DFT results

[HSE06 (relaxed in HSE06) + transition-state theory with r2SCAN prefactors] low-density amorphous InGaZnO4 (5.53 g/cm³) with an O vacancy, independent structural model 2 with 168 atoms (remark: a learned potential made the glass; not checked against measurements): log10 of the defect diffusivity in cm²/s, charge +2, 100 °C = -23.4, log10 of the defect diffusivity in cm²/s, charge +2, 200 °C = -18.9, log10 of the defect diffusivity in cm²/s, charge +2, 300 °C = -16.1, log10 of the defect diffusivity in cm²/s, charge +2, 400 °C = -14.1
[HSE06 on r2SCAN geometries] a-In–Ga–Zn–O with cation ratio In:Ga:Zn = 1:3:6, O atom (bonded to 1 Ga and 3 Zn; 3.93 Å from the defect) at interstitial H (charge -1; as H on metal; nearest metals Ga at 1.6 Å, Zn at 2.1 Å, In at 2.7 Å, Zn at 3.2 Å and Ga at 3.3 Å) (remark: such values missed their lab check; a learned potential made the glass; usually not the lowest form at this charge; includes a lasting rearrangement of the glass): electric quadrupole coupling constant C_Q of the O-17 nucleus = -3.02 MHz
[DFT (r2SCAN)] amorphous Ga-Zn oxide (Ga:Zn = 2:1), O vacancy holding one H (charge 0; as H on metal; the missing O was bonded to 2 Ga and 1 Zn; nearest metals Ga at 1.7 Å, Ga at 2.1 Å, Zn at 2.2 Å, Ga at 3.1 Å and Ga at 3.3 Å) (remark: not checked against measurements; a learned potential made the glass; it may ionize in a larger cell; this form is never the stable one in HSE06): standard deviation of the full EPR spectrum due to In, Ga and H hyperfine splittings = 132.9 mT, standard deviation of the complete electron paramagnetic resonance line shape from hyperfine coupling to all indium, gallium and hydrogen nuclei but the single largest contributor = 3.1 mT, unpaired-spin participation ratio relative to the cell size (about 170 atoms) = 0.029
[B3LYP-D4/C-PCM with no outer waters] aqueous [TiO(C2H2O3)(OH)2]²⁻ ion, distorted trigonal bipyramidal, singlet, ligand bound by 1 alcohol O and 1 carboxyl O; ligand, in any protonation state: glycolate: bond length r(O-H) at the H bearing the most positive charge = 0.968 Å, zero-point energy correction = 188.2 kJ mol⁻¹, coordination number of Ti = 5
[r2SCAN on r2SCAN+rVV10 geometries] (10-10)-oriented AlN whose outermost Al atoms each carry one NH2 and whose outermost N atoms each carry one H, surface N atom (bonded to H and Al, and to Hf of the adsorbate; accepting an H bond from N; level with the adsorbate-free surface's top heavy atom) beside the adsorbed product of the step N-H* + Hf(NMe2)4 → N-Hf(NMe2)3* + HNMe2, surface coverage 1.08 nm⁻² (remark: the product may have lower forms): atoms-in-molecules (AIM) charge on N in the ground state = -1.77 e, atoms-in-molecules (AIM) charge on N with the core vacancy present and its charge counted = -1.43 e
[LAK on r2SCAN geometries] amorphous In-Ga-Zn oxide (In:Ga:Zn = 1:3:2), Zn atom (bonded to 5 O; to 4 O without the defect; 3.07 Å from the defect) at an O vacancy holding two H (charge 0; as two H on metals; the missing O was bonded to 1 Ga and 3 Zn; nearest metals Ga at 1.8 Å, Zn at 2.0 Å, Zn at 2.2 Å, Zn at 2.2 Å and Ga at 3.0 Å) (remark: such values missed their lab check; a learned potential made the glass): ⁶⁷Zn quadrupolar coupling constant C_Q = -18.3 MHz
[ωB97M-V//PBE0-D3(BJ)] gas-phase reaction Al(C2H5)2(acac) → Al(C2H5)2 + acac, acac: acetylacetonate (remark: not checked against measurements): ΔHr(T = 298 K) = 585.4 kJ mol⁻¹
[HSE06-D3(BJ)//r2SCAN+rVV10] chlorinated monoclinic HfO2(-111), with 2.3 terminal Cl and 6.9 bridging Cl per nm², etch step *HfCl3 + *O + HF(g) + H2O(g) → *HfCl3-F + *O-H + H2O(g) (HF splitting its H-F bond over HfCl3 and O, with H2O as the proton's relay), 1.31 nm² cell (remark: not checked against measurements; a barrierless path may exist; a higher saddle may lie on the way; a lower path may exist; includes the strain of a crowded layer; the products lie above the transition state; the saddle covers only a later part of the step): forward activation energy, relative to the initial state (IS) = 1.14 eV, ETS relative to the separated reactants = 0.26 eV
[r2SCAN on r2SCAN+rVV10 geometries] a free-standing (110) film of 6 cation layers cut from tetragonal (P42/nmc) ZrO2, indexed on a 3.6 × 3.6 × 5.2 Å cell, with 2 × (O replaced by NH) on each face per 26 Å² cell (remark: not checked against measurements; it may have no barrier to the lower form; sensitive to the arrangement of H; only metastable): size of the vacuum-level shift from one face to the other = 0.01 eV
[ωB97M-V//ωB97X-D3(BJ)] gas-phase dissociative electron attachment e⁻ + Ru(allyl)I(CO)3 → Ru(allyl)(CO)3⁻ + I (remark: not checked against measurements): thermodynamic threshold energy at 0 K = 0.49 eV
[r2SCAN molecular dynamics] clean Si(100)-p(2×2) with buckled dimers, one impact of a neutral 5 eV Cl atom, incidence: normal, impact parameters: 1.79 Å (first-layer Si) and 0.84 Å (Si, 1.4 Å deep), slab temperature: 0 K, depth origin: topmost host atom, positive downward (remark: one trajectory, not a mean): kinetic energy of the substrate at t = 1.3 fs = 0.00 eV, kinetic energy of the substrate at t = 12.4 fs = 0.01 eV, kinetic energy of the substrate at t = 22.9 fs = 0.05 eV, kinetic energy of the substrate at t = 32.8 fs = 0.13 eV, kinetic energy of the substrate at t = 43.2 fs = 0.75 eV, kinetic energy of the substrate at t = 45 fs = 1.25 eV
[DFT (LDA)] TiO2 in the rutile structure with Ti partially replaced by Al and Ta (1 and 1, respectively, in 8 formula units), lowest-energy configuration found, (001) film under -2% biaxial strain, space group Cm, ideal rutile axes with a ≤ b, single domain at 0 K and constant strain (remark: the same calculation in r2SCAN+rVV10 missed its lab check; the cell is polar, so this may be a frozen ferroelectric's response; undoped rutile TiO2 comes out much too soft): minimum eigenvalue of the total (electronic + ionic) dielectric tensor = 82.3, intermediate principal value of the static permittivity tensor = 84.6, highest principal value of the static permittivity tensor = 161
[binary-encounter-Bethe (BEB) theory on Hartree-Fock orbitals with an ωB97M-V threshold] gaseous SiMeBr2, name: dibromo(methyl)silicon (remark: not checked against measurements): peak electron-impact total ionization cross section (TICS) = 13.8 Å², electron energy at which the ionization cross section peaks = 63 eV
[r2SCAN+rVV10 with PBEsol's Born charges and ε∞] Sr- and O-deficient SrHfO3 perovskite (1 V_Sr and 1 V_O in 8 formula units), minimum-energy configuration among those sampled, fully optimized, Pm symmetry, a ≤ b ≤ c in pseudocubic notation, monodomain, clamped-cell response at 0 K (remark: not checked against measurements): dielectric constant along c between fields of ±1 MV/cm = 24.2, c-axis induced polarization at E = 1 MV/cm = 2.06 μC cm⁻², charged energy density for a c-axis field of 1 MV/cm = 1.02 J/cm³
[rev-vdW-DF2] the reaction CH3C(CH)NH* → CH3C(CH)N* + H* on Al/Ni-terminated NiAl(110): N–H distance in the transition state, breaking bond = 1.49 Å, ν‡ (magnitude of the imaginary frequency, fixed slab) = 1082 cm-1, net Bader charge of the adsorbate at the transition state = -1.65 e, zero-point energy correction to the forward activation energy = -0.19 eV
[DFT (r2SCAN)] O at an interstitial site in amorphous In-Ga-Zn oxide (In:Ga:Zn = 4:1:1 at. ratio), at a site where it rests at charge 0 as a peroxide ion, with O bonded to In at 2.22 Å, In at 2.30 Å, In at 2.30 Å, and O bonded to In at 2.16 Å, In at 2.17 Å, Fermi level at the conduction band minimum, against ½O2 (remark: a learned potential made the glass; not checked against measurements, and a related check on crystals missed; a single hole may be bound too weakly; one site in one model; includes a lasting rearrangement of the glass): E_form, charge state -1 = 0.31 eV
[B2GP-PLYP-D3(BJ)//ωB97X-D3(BJ)] gas-phase dissociative ionization e⁻ + SiMe(OEt) → SiMe⁺ + OEt + 2 e⁻ (remark: not checked against measurements; a structure keeps a stray imaginary mode): thermodynamic threshold energy at 0 K = 11.65 eV
[r2SCAN with HSE06 band edges] 4H-carborundum (P63mc), ruthenium substituting for carbon (RuC), substitutional site 2a, coordination number 4 with Si ligands, mean bond length at the site 1.89 Å (remark: less sure for a partly filled d or f shell; the host's gap may be too narrow): ε(+2/+1) − Ev = 0.63 eV, Ec − ε(+2/+1) = 2.51 eV, ε(+1/0) − Ev = 0.95 eV, Ec − ε(+1/0) = 2.19 eV
[r2SCAN-D4/SMD//B3LYP-D4 with 12 explicit outer waters] the aqueous equilibrium [Cr(H2O)6]³⁺ + C3H2O4²⁻ ⇌ [Cr(C3H2O4)(H2O)4]⁺ + 2 H2O, ligand, in any protonation state: malonate (remark: the same calculation in ωB97M-V/SMD missed its lab check; the method's mean absolute error on like measurements is 1.9 log units): log10 of the stability constant at 25 °C = 14.9
[r2SCAN + Boltzmann transport with a constant mean free path] InPdY (P-62m), r2SCAN lattice parameters and atomic positions (remark: not checked against measurements): three-axis-averaged transverse orbital Δρ/ρ(0) at Bℓ = 100 T nm (ℓ the mean free path) = 3.3 %, three-axis-averaged transverse orbital Δρ/ρ(0) at Bℓ = 1000 T nm (ℓ the mean free path) = 60 %, orbital Δρ∥/ρ0 averaged over three axes at Bℓ = 100 T·nm = 1.5 %, orbital Δρ∥/ρ0 averaged over three axes at Bℓ = 1000 T·nm = 21 %
[DFT (r2SCAN)] rhombohedral yttrium oxide fluoride (R-3m), interstitial molybdenum (Mo_{i}) (remark: the spin is unsure; a lower state may be missing): no. of unpaired e⁻ (charge +6) = 0.0, no. of unpaired e⁻ (charge +5) = 1, no. of unpaired e⁻ (charge +4) = 2, no. of unpaired e⁻ (charge +3) = 1, no. of unpaired e⁻ (charge +2) = 0.0, no. of unpaired e⁻ (charge +1) = 1
[optB88-vdW//rev-vdW-DF2] NH/Rh(211), slab cell with a surface area of 1.07 nm²: mean energy of formation per adsorbate from NH3(g) and H2(g) at 0.9 per nm² = -0.23 eV, mean energy of formation per adsorbate from NH3(g) and H2(g) at 3.7 per nm² = -0.17 eV, mean energy of formation per adsorbate from NH3(g) and H2(g) at 5.6 per nm² = -0.09 eV, mean energy of formation per adsorbate from NH3(g) and H2(g) at 7.5 per nm² = 0.06 eV, mean energy of formation per adsorbate from NH3(g) and H2(g) at 9.4 per nm² = 0.19 eV, mean energy of formation per adsorbate from NH3(g) and H2(g) at 11.2 per nm² = 0.33 eV
[HSE06 on r2SCAN geometries] amorphous In-Ga-Zn oxide (In:Ga:Zn = 1:1:4), O atom (bonded to 1 Ga and 2 Zn; 2.92 Å from the defect) at interstitial H (charge -1; as H on metal; nearest metals Zn at 1.7 Å, In at 1.8 Å, Zn at 2.6 Å, Ga at 3.2 Å and Zn at 3.2 Å) (remark: such values missed their lab check; a learned potential made the glass; usually not the lowest form at this charge): electric quadrupole coupling constant C_Q of the O-17 nucleus = 5.36 MHz
[r2SCAN+rVV10//rev-vdW-DF2] reaction Cu(Me-amd)* → Cu(CH3NC(CH3)NCH2)* + H* on Al-terminated θ-CuAl2(001), Me-amd: N,N'-dimethylacetamidinate (remark: the same calculation in rev-vdW-DF2 missed its lab check; the surface itself rearranges): intrinsic activation energy of the surface step, from the adsorbed reactant = 0.56 eV, transition-state energy relative to the gas-phase reactant = -4.27 eV
[r2SCAN-D4//PBE0-D3(BJ)] the gas-phase reaction Co(iPr-amd)2 → Co(iPr-amd)(CH3) + CH3CH(CH3)NC(CH3)NCHCH3, iPr-amd: N,N'-diisopropylacetamidinate (remark: the same calculation in ωB97M-V missed its lab check on main-group barriers; the saddle lies below the separated products): activation enthalpy ΔH‡ at 298 K, one step = 188.7 kJ mol⁻¹
[rev-vdW-DF2//r2SCAN+rVV10] amorphous SiO2 with 4.1 OH per nm², reaction O-H* + MoO2Br2 → O-MoO2Br* + HBr at a full inhibitor layer of acetic acid (bound by AcOH + OH* → C2H3O2* + H2O; 3.4 per nm²), less one molecule per cell,, 1.45 nm² cell (remark: not checked against measurements; one patch of a glass that a learned potential made; the slab has a lower form): apparent activation energy relative to the separated reactants = 0.21 eV, surface reaction barrier starting from the adsorbed state = 0.84 eV, shift of the transition-state energy by the inhibitor, inhibited less uninhibited surface, each at its best site = 0.06 eV, energy change of reaction from isolated reactants to adsorbed products = -0.13 eV, energy of the separated products relative to the separated reactants = 0.21 eV
[harmonic transition-state theory on r2SCAN+rVV10//rev-vdW-DF2] reaction HCOOH* → HCO* + OH* on Mo(110) precovered with 1.7 PhEt per nm², 1.75 nm² cell, PhEt: ethylbenzene (remark: the same calculation in rev-vdW-DF2 missed its lab check on clean surfaces' barriers; the search may have missed a lower arrangement of the layer): log10(kf/s⁻¹) at 200 °C = 9.6, log10(kf/s⁻¹) at 300 °C = 10.3, log10(kf/s⁻¹) at 400 °C = 10.8, log10(k_rev/s⁻¹) at 300 °C, per site at unit coverages = -3.5
[DFT (r2SCAN)] a-In–Ga–Zn–O with cation ratio In:Ga:Zn = 3:1:1, O atom (bonded to 3 In and 1 Zn; 3.09 Å from the defect) at an O vacancy holding two H (charge +2; as one H on metal and a hydroxyl; the missing O was bonded to 2 In and 2 Zn; nearest metals In at 2.0 Å, Zn at 2.2 Å, In at 2.4 Å, Zn at 2.7 Å and Zn at 3.1 Å) (remark: not checked against measurements; a learned potential made the glass; without the cell's charged background, about 0.2 eV higher per unit of positive charge; with the core hole its sign may differ): O 1s XPS binding energy shift (initial-state approximation) referenced to the mean of all O sites in the defect-free film = 0.01 eV, change in the atom's initial-state O 1s binding energy on introducing the defect = 0.26 eV
[vdW-DF2] SiH2(NEt2)2 adsorbed on bare cubic TaN(100), distorted, adsorbed as the whole molecule, 0.65 per square nanometre (remark: the same calculation in r2SCAN+rVV10 missed its lab check; the clean slab has a lower form in this method; the thin slab distorts; the surface is metastable, as it has a lower form): adsorbate binding energy Eb (more negative = stronger binding) = -1.55 eV
[LDA on r2SCAN+rVV10 geometries] Al-on-Hf substitutional defect at a head-to-tail 90° domain wall parallel to (011) in polar o-phase (Pca21) HfO2, twin variants related by b↔c under (a,c,b), charge q = -1, defect site (0, 0, 0) referred to the nonpolar parent cell, one defect for every 74 Å² of wall (remark: not checked against measurements; the periodic cell distorts the wall's potential step; uncorrected for its images' field, which can attract the wall): magnitude of ΔE between the domains on either side of the wall = 0.000 eV
[r2SCAN+rVV10] nonpolar orthorhombic Pbcn polymorph of HfO2 in which Y occupies 12.5% of the metal positions and F occupies 6.25% of the anion positions, fully relaxed Hf28Y4O60F4 supercell, one special quasi-random structure: mean Bader charge on Y atoms = 2.29 e, mean Bader charge on Hf atoms = 2.73 e, mean Bader charge on O atoms = -1.37 e, mean Bader charge on F atoms = -0.82 e
[r2SCAN+rVV10] Sr-Ti co-doped wurtzite AlN with 8.33% Sr and 8.33% Ti on the cation sites, fully relaxed Al40Sr4Ti4N48 supercell, one special quasi-random structure: density = 3.551 g/cc, effective frequency of polar phonons polarised perpendicular to c = 601 cm-1, effective polar phonon frequency along c = 518 cm-1